Computed values

With DFT (r2SCAN), we obtain for trigonal VSnS3Se (P3m1, No. 156) (+2.4% [11-20]/[1-100] shear strain) a net magnetization of 0.17 μB per atom.
Calculations on La2ScAlO6 (P4/mmm) (at 4 GPa) with DFT (r2SCAN) yield a volume of 11.9 Å³ per atom.
With DFT (LDA), we obtain for tetragonal copper monoxide (P42/mmc, No. 131) a density of electronic states g(E) within roughly 0.2 eV on either side of the Fermi level of 0.544 states/eV per atom and an average Fermi velocity of 3.029 10⁵ m/s.
With DFT-PBE, we obtain for trigonal HfZr2S5Se (P3m1, No. 156) a calculated energy gap of 0.32 eV.
Calculations on WSSe (Cm) (+1.5% uniaxial strain along [010]) with GFN1-xTB (tight binding) yield a mh* (harmonic average over directions) of 0.611 m0, an E_strain of 2.243 meV per atom and a uniaxial tensile stress (negative in compression) of 2.634 GPa.
With DFT-PBEsol, we obtain for cubic Si4GeC3 (P-43m, No. 215) a formation energy from the elements of 0.19 eV per atom.
Calculations on a sheet of Sb2Se2Te (in-plane strain: +0.8%, biaxial) with GLLB-SC yield a mh* (harmonic average over directions) of 0.493 m0.
With r2SCAN+rVV10, we obtain for tetragonal Pb3HgO4 (P4/mmm, No. 123) a lowest ω_opt(Γ) (< 0 if imaginary) of -225.1 cm-1.
With DFT (r2SCAN), we obtain for Sc3BN4 (Cmc21) a calculated minimum vertical band gap of 1.653 eV.
With DFT-PBEsol, we obtain for tetragonal ordered NaAgSe0.5Te0.5 (P4mm, No. 99) (remark: doubtful: the gap is so narrow that the bands may be crossed or inverted) a calculated minimum vertical band gap of 0.071 eV.
With PBE0@PBE, we obtain for a sheet of Zn2PI (at the lattice parameters of Zn2PBr) a calculated energy gap of 2.87 eV.
Calculations on orthorhombic Cd3MnSe4 (Pmm2, No. 25) with hybrid DFT (HSE06) yield a largest local magnetic moment (spin contribution) of 4.392 μ_B.